Within optB88-vdW//rev-vdW-DF2, the reaction Si3H8* + I* → SiH3SiH2SiH2* + HI* on Si-terminated NbSi2(10-12) precovered with 5.2 I per nm² (1.53 nm² cell) (remark: the same calculation in rev-vdW-DF2 missed its lab check on clean surfaces' barriers; the barrier may be too high, as the path starts above the reactants' lowest state; the surface itself rearranges; it binds differently on the clean surface; the clean surface's value is doubtful) is found to have a transition-state energy relative to that on the clean surface, both referenced to the gas phase of 1.38 eV.
the reaction Mo((CH3)3CN)2Cl2* → Mo((CH3)3CN)2Cl* + Cl* on Mo(110) precovered with 3.4 C2H5 per nm² (cell cross-section 1.75 nm^2) was studied in optB88-vdW//rev-vdW-DF2 (remark: the same calculation in rev-vdW-DF2 missed its lab check on clean surfaces' barriers; the saddle has no imaginary mode on a rigid slab; the clean surface's value is doubtful), where its transition-state energy relative to that on the clean surface, both referenced to the gas phase equals 1.13 eV.
Ir(CH₂CHCH₂)₃* → Ir(CH₂CHCH₂)₂(CH₂CHCH)* + H* on Ir(111) precovered with 7.4 O/nm² (cell cross-section 1.61 nm^2) was studied in optB88-vdW//rev-vdW-DF2 (remark: the same calculation in rev-vdW-DF2 missed its lab check on clean surfaces' barriers; the barrier may be too low, as DFT didn't follow the whole path; the clean surface was searched harder than the layer; it binds differently on the clean surface), where its transition-state energy relative to that on the clean surface, both referenced to the gas phase equals 0.66 eV.
Within r2SCAN+rVV10//rev-vdW-DF2, the reaction Co(iPr-amd)2* → Co(CH3CH(CH3)NC(CH3)NC(CH3)CH3)(iPr-amd)* + H* on Co/Si-terminated CoSi(100) precovered with 14.1 Si per nm² (1.56 nm² cell, iPr-amd: N,N'-diisopropylacetamidinate) (remark: the same calculation in rev-vdW-DF2 missed its lab check on clean surfaces' barriers; the surface itself rearranges; DFT didn't follow the whole path; the slab's lower magnetic state isn't used; may be bound too weakly, as this method favours another spin; it binds differently on the clean surface) is found to have a transition-state energy relative to that on the clean surface, both referenced to the gas phase of 2.96 eV.
the reaction Ti(N(CH3)2)4* → Ti(N(CH3)2)3* + N(CH3)2* on Si-terminated C54-TiSi2(111) precovered with 7.7 CH3 per nm² (cell cross-section 1.82 nm^2) was studied in optB88-vdW//rev-vdW-DF2 (remark: the same calculation in rev-vdW-DF2 missed its lab check on clean surfaces' barriers; the barrier may be too high, as the path starts above the reactants' lowest state; the surface itself rearranges; the layer rearranges into a higher form than its reference, and a lower one may exist; the clean surface was searched harder than the layer; it binds differently on the clean surface), where its transition-state energy relative to that on the clean surface, both referenced to the gas phase equals 3.12 eV.
Within RPBE//rev-vdW-DF2, the reaction Cu(P(CH3)3)(acac)* → Cu(acac)* + P(CH3)3* on Al-terminated θ-CuAl2(001) precovered with 5.5 CH3 per nm² (1.83 nm² cell, acac: acetylacetonate) (remark: the saddle has no imaginary mode on a rigid slab; the surface itself rearranges; the layer rearranges into a higher form than its reference, and a lower one may exist; the clean surface was searched harder than the layer; the clean surface's value is doubtful; further bonds break past the saddle) is found to have a transition-state energy relative to that on the clean surface, both referenced to the gas phase of 3.41 eV.
the reaction Si3H8* → SiH3SiH2SiH2* + H* on Si-terminated CoSi2(111) precovered with 1.8 PF3 per nm² (1.12 nm² cell) was studied in rev-vdW-DF2 (remark: this method missed its lab check on clean surfaces' barriers; the clean surface's value is doubtful; it binds differently on the clean surface), where its transition-state energy relative to that on the clean surface, both referenced to the gas phase equals 0.12 eV.
Within RPBE//rev-vdW-DF2, the reaction CH3CH2I* → CH2CH2I* + H* on Ru(0001) precovered with 1.3 dmbd per nm² (1.59 nm² cell, dmbd: 2,3-dimethylbutadiene) (remark: a reactant or product has no intact minimum; the clean surface's cell may differ in width; the clean surface's value is doubtful; further bonds break past the saddle) is found to have a transition-state energy relative to that on the clean surface, both referenced to the gas phase of 0.22 eV.
Within r2SCAN+rVV10//rev-vdW-DF2, the reaction Rh(EtCp)(chd)* → Rh(cyclo[C(CHCH3)CHCHCHCH])(chd)* + H* on Rh(211) precovered with 11.2 H per nm² (1.78 nm² cell, chd: 1,3-cyclohexadiene) (remark: the same calculation in rev-vdW-DF2 missed its lab check on clean surfaces' barriers; the slab's lower magnetic state isn't used; it binds differently on the clean surface) is found to have a transition-state energy relative to that on the clean surface, both referenced to the gas phase of 0.44 eV.
SiHI₂* dissociation into SiI₂* and H* on Si-terminated Mo₃Si(110) with 4.4 preadsorbed Cl atoms per nm² (cell cross-section 1.35 nm^2) was studied in RPBE//rev-vdW-DF2 (remark: the clean surface's value is doubtful), where its transition-state energy relative to that on the clean surface, both referenced to the gas phase equals -0.11 eV.
the reaction Si2H6* → 2 SiH3* on Ni/Si-terminated NiSi(111) precovered with 1.7 CH2CHCH2 per nm² (1.16 nm² cell) was studied in r2SCAN+rVV10//rev-vdW-DF2 (remark: the same calculation in rev-vdW-DF2 missed its lab check on clean surfaces' barriers; the saddle has no imaginary mode on a rigid slab; the surface itself rearranges; an earlier saddle may be higher; it binds differently on the clean surface), where its transition-state energy relative to that on the clean surface, both referenced to the gas phase equals -0.39 eV.
the reaction Ni(CH2CHCH2)(Cp)* → Ni(CH2CHCH)(Cp)* + H* on Al/Ni-terminated NiAl(110) precovered with 22.4 Ni per nm² (cell cross-section 0.94 nm^2) was studied in r2SCAN+rVV10//rev-vdW-DF2 (remark: the same calculation in rev-vdW-DF2 missed its lab check on clean surfaces' barriers; the surface itself rearranges; may include the slab's own magnetism; the layer rearranges into a higher form than its reference, and a lower one may exist; the clean surface was searched harder than the layer; only an estimate, as no saddle converged; it binds differently on the clean surface), where its transition-state energy relative to that on the clean surface, both referenced to the gas phase equals -3.11 eV.
the splitting of surface-bound SiH₃N(CH₃)₂ into adsorbed SiH₂N(CH₃)₂ and one hydrogen adatom on the silicon-terminated (112) face of tetragonal MoSi₂ precovered with 8.1 chlorine atoms per square nanometer (cell cross-section 1.24 nm^2) was studied in rev-vdW-DF2 (remark: this method missed its lab check on clean surfaces' barriers; the layer has a lower arrangement that the search missed; the saddle has no imaginary mode on a rigid slab; the surface itself rearranges; may include a further rebuilding of the surface; it binds differently on the clean surface), where its transition-state energy relative to that on the clean surface, both referenced to the gas phase equals 1.85 eV.
Within optB88-vdW//rev-vdW-DF2, the surface reaction Si₂H₆* + Cl* ⟶ SiH₃SiH₂* + HCl* over Si-terminated TaSi₂(101̄2) with 9.2 nm⁻² of preadsorbed Cl (cell cross-section 1.53 nm^2) (remark: the same calculation in rev-vdW-DF2 missed its lab check on clean surfaces' barriers; the layer has a lower arrangement that the search missed; the barrier may be too high, as the path starts above the reactants' lowest state; the surface itself rearranges; may include a further rebuilding of the surface; the layer is metastable; the clean surface was searched harder than the layer; it binds differently on the clean surface) is found to have a transition-state energy relative to that on the clean surface, both referenced to the gas phase of 2.81 eV.
the reaction Si3H8* → SiH3SiH2* + SiH3* on Si-terminated PtSi(011) (axes b < a < c) precovered with 5.1 F per nm² (cell cross-section 1.58 nm^2) was studied in optB88-vdW//rev-vdW-DF2 (remark: the same calculation in rev-vdW-DF2 missed its lab check on clean surfaces' barriers; the barrier may be too high, as the path starts above the reactants' lowest state; the surface itself rearranges; the layer rearranges into a higher form than its reference, and a lower one may exist; the clean surface was searched harder than the layer), where its transition-state energy relative to that on the clean surface, both referenced to the gas phase equals 2.59 eV.
bond scission Si₃H₈* → SiH₃SiHSiH₃* + H* on Ru/Si-terminated CsCl-structure RuSi(110) bearing 2.1 coadsorbed trimethylenemethane per nm² (0.97 nm² cell, tmm: trimethylenemethane) was studied in rev-vdW-DF2 (remark: this method missed its lab check on clean surfaces' barriers; the barrier may be far too high, as the path may not begin at the reactant's lowest pose; the clean surface was searched harder than the layer), where its transition-state energy relative to that on the clean surface, both referenced to the gas phase equals 0.90 eV.
Within RPBE//rev-vdW-DF2, Si₂H₆* dissociation into SiH₃SiH₂* and H* on Si-terminated NiSi₂(111) with 15.6 preadsorbed Ni atoms per nm² (cell cross-section 1.15 nm^2) (remark: the surface itself rearranges; it binds differently on the clean surface) is found to have a transition-state energy relative to that on the clean surface, both referenced to the gas phase of -1.79 eV.
Within rev-vdW-DF2, AlCl₃* dissociation to AlCl₂* and Cl* on the Al/Ir-terminated IrAl(110) surface at a preadsorbed CH₂CHCH₂ coverage of 2.9 nm⁻² (cell cross-section 1.02 nm^2) (remark: this method missed its lab check on clean surfaces' barriers; the saddle has no imaginary mode on a rigid slab; the clean surface's value is doubtful) is found to have a transition-state energy relative to that on the clean surface, both referenced to the gas phase of -0.16 eV.
Within optB88-vdW//rev-vdW-DF2, the reaction Si2H6* + F* → SiH3SiH2* + HF* on Si-terminated MnP-type RhSi(011) (axes b < a < c) precovered with 10.1 F per nm² (cell cross-section 1.58 nm^2) (remark: the same calculation in rev-vdW-DF2 missed its lab check on clean surfaces' barriers; the layer has a lower arrangement that the search missed; the barrier may be too high, as the path starts above the reactants' lowest state; the surface itself rearranges; the layer rearranges into a lower form than its reference; may include a further rebuilding of the surface; a lower path, on which other bonds change too, may exist; the clean surface was searched harder than the layer; the clean surface's value is doubtful) is found to have a transition-state energy relative to that on the clean surface, both referenced to the gas phase of 2.02 eV.
Within RPBE//rev-vdW-DF2, Al(CH₃)₃Br* dissociation into Al(CH₃)₃* and Br* on Al-terminated Al₃Ta(110) with 8.6 preadsorbed C atoms per nm² (cell cross-section 1.4 nm^2) (remark: the layer has a lower arrangement that the search missed; the surface itself rearranges; counts from the reactant's rearranged layer; may include a further rebuilding of the surface; the clean surface's value is doubtful) is found to have a transition-state energy relative to that on the clean surface, both referenced to the gas phase of -0.16 eV.
the reaction Ru(C6H6)(chd)* → Ru(chd)* + C6H6* on Al-terminated RuAl(100) precovered with 16.1 H per nm² (1.61 nm² cell, chd: 1,3-cyclohexadiene) was studied in r2SCAN+rVV10//rev-vdW-DF2 (remark: the same calculation in rev-vdW-DF2 missed its lab check on clean surfaces' barriers; DFT didn't follow the whole path; it binds differently on the clean surface; the clean surface's value is doubtful), where its transition-state energy relative to that on the clean surface, both referenced to the gas phase equals -1.81 eV.
the reaction TiCpCl3* + H* → TiCpCl2* + HCl* on Al-terminated Al3Ti(110) precovered with 17.1 H per nm² (cell cross-section 1.4 nm^2) was studied in rev-vdW-DF2 (remark: this method missed its lab check on clean surfaces' barriers; the layer rearranges into a higher form than its reference, and a lower one may exist; the search may have missed a lower arrangement of the layer; the clean surface's value is doubtful; it binds differently on the clean surface), where its transition-state energy relative to that on the clean surface, both referenced to the gas phase equals 1.47 eV.
H loss from adsorbed CHCCHCC to give CCCHCC* and H* on the Al/Co termination of CoAl(110) after preadsorption of 4.4 O atoms nm⁻² (cell cross-section 0.91 nm^2) was studied in optB88-vdW//rev-vdW-DF2 (remark: the same calculation in rev-vdW-DF2 missed its lab check on clean surfaces' barriers; counts from the reactant's rearranged layer), where its transition-state energy relative to that on the clean surface, both referenced to the gas phase equals 0.14 eV.
Within RPBE//rev-vdW-DF2, the reaction Al(CH3)3* → Al(CH3)2* + CH3* on Al/Sc-terminated Al3Sc(111) precovered with 2.5 Me-amd per nm² (2.03 nm² cell, Me-amd: N,N'-dimethylacetamidinate) (remark: the barrier may be too high, as the path starts above the reactants' lowest state; the surface itself rearranges; the layer rearranges into a higher form than its reference, and a lower one may exist; the clean surface's cell may differ in width; the top lies below the separated reactants or products) is found to have a transition-state energy relative to that on the clean surface, both referenced to the gas phase of 0.65 eV.
Within rev-vdW-DF2, SiHCl₃* → SiCl₃* + H* on the Ni-terminated δ-Ni₂Si(100) surface (b < a < c setting) with 13.4 Si/nm² preadsorbed (cell cross-section 1.05 nm^2) (remark: this method missed its lab check on clean surfaces' barriers; the surface itself rearranges; it binds differently on the clean surface) is found to have a transition-state energy relative to that on the clean surface, both referenced to the gas phase of 1.58 eV.